Calculated properties

compound, symmetry, case, method, remark, result
TaMoN, P4/nmm, -, r2SCAN, -, formation energy -0.89 eV atom⁻¹
Cu6MgAl, P-6m2, -, r2SCAN, -, mean atomic volume 12.4 Å³/atom
Sc3Te2Se, P-3m1, uniaxially strained by -3% along [0001], MACE-MPA-0 (machine-learned potential), without LO-TO splitting, maximum zone-center phonon frequency (no LO-TO splitting) 199 cm-1
RaGaO6I, P312, -, PBEsol, -, "lowest optical-branch frequency at the BZ center (negative for an imaginary mode) 77.32 cm-1; orientationally averaged electronic relative permittivity ε_r,∞ 3.522; long-wavelength refractive index n_∞ averaged over polarisation directions 1.877"
RuPt, P4/mmm, fixed CoPt cell, LDA, -, lowest optical-branch frequency at the BZ center (negative for an imaginary mode) 218.1 cm-1
Na5InO4, C2/m, -, MACE-MPA-0 (machine-learned potential), -, Hill-averaged shear modulus G_H 22.72 GPa; VRH Young's modulus 58.16 GPa; highest Γ-point phonon frequency of the simulation cell 480.1 cm-1; Hill-averaged Poisson ratio 0.280; longitudinal wave speed c_L in a polycrystal 4.969 km/s; transverse acoustic velocity v_T in polycrystalline form 2.747 km/s
InGa2Te2Se, Cm, -, r2SCAN+rVV10, -, formation energy -0.47 eV atom⁻¹
Zr3C2As, P6_3/mmc, -, HSE06, -, mean atomic volume 15.1 Å³/atom
Sr2H4SeS3, Cm, -3% uniaxial strain along [001], HSE06+D3(BJ), without LO-TO splitting, maximum zone-center phonon frequency (no LO-TO splitting) 2716 cm-1
BaY3Al8, P3m1, -, SCAN, -, mean density of states in a window of roughly ±0.4 eV centred on E_F 0.512 states/eV per atom
Al5P3As2, I-4m2, -, PBEsol, -, hole eff. mass (directional harmonic avg.) 0.315 m0; Hill-averaged shear modulus G_H 43.18 GPa; VRH Young's modulus 110.0 GPa; C11 147.4 GPa; C12 34.25 GPa
BaW2Se6, C2/m, -, OFR2, -, mean atomic volume 27.7 Å³/atom